First-principles data

Ba–O pair in the 4 nm Al<sub>1</sub>Ga<sub>18</sub>In<sub>17</sub>N<sub>36</sub> layer by VASP (PBE+U) => trap level above the valence band edge 0.5976 eV, classical barrier for electron capture 0.347 eV